First-principles data

1. SiCl2CH3(ads) → SiClCH3(ads) + Cl(ads) on the Mo(110) surface: harmonic transition-state theory on RPBE//rev-vdW-DF2 (remark: further bonds break past the saddle) log10 of the forward rate constant in s⁻¹ (200 °C) 12.2, log10 of the forward rate constant in s⁻¹ (300 °C) 12.3, log10 of the forward rate constant in s⁻¹ (400 °C) 12.4, log10 of the backward rate constant in s⁻¹ (300 °C, per site at unit coverages) 8.6
2. CF(ads) → C(ads) + F(ads) on Ru(0001): harmonic transition-state theory on optB88-vdW//rev-vdW-DF2 (remark: the same calculation in rev-vdW-DF2 missed its lab check on barriers) log10 of the forward rate constant in s⁻¹ (200 °C) 3.1, log10 of the forward rate constant in s⁻¹ (300 °C) 4.8, log10 of the forward rate constant in s⁻¹ (400 °C) 6.0, log10 of the backward rate constant in s⁻¹ (300 °C, per site at unit coverages) 1.2